r²SCAN on HSE06 geometries predicts that the La–Ta complex (La_{Hf}–Ta_{Hf}) in ferroelectric orthorhombic HfO2 (charge -3, spin 1/2, about C1 symmetry, nucleus: Ta with 6 O at 2.00 to 2.39 Å and 1 Hf at 2.93 Å, part of the defect and with the most spin) (remark: transition-metal guests' couplings missed their lab check; the electron may be partly the host's own; the orbital term is left out, and may be large; the isotropic part lacks core polarization; in a test radical the isotropic part was over 25% off the all-electron value) has a tantalum-181 axial hyperfine constant (A∥ − a)/2 of 33.9 MHz. r²SCAN on HSE06 geometries predicts that the Hf–Ta complex (Hf_{Zr}–Ta_{Zr}) in m-O2Zr (charge 0, spin 1/2, about C1 symmetry, nucleus: Ta with 7 O at 2.01 to 2.24 Å, part of the defect and with the most spin) (remark: transition-metal guests' couplings missed their lab check; the orbital term is left out, and may be large; the isotropic part lacks core polarization; in a test radical the isotropic part was over 25% off the all-electron value) has a tantalum-181 axial hyperfine constant (A∥ − a)/2 of 63.1 MHz. DD-PBE0 on HSE06 geometries predicts that La on Hf's site next to Ta on Hf's site in HfZrO4 (space group Pc) (polar orthorhombic phase, Hf and Zr in alternate (001) planes, charge -1, spin 1/2, about C1 symmetry, nucleus: Ta with 7 O at 1.97 to 2.32 Å, part of the defect and with the most spin) (remark: transition-metal guests' couplings missed their lab check; the orbital term is left out, and may be large; the isotropic part lacks core polarization) has a tantalum-181 axial hyperfine constant (A∥ − a)/2 of -73.4 MHz.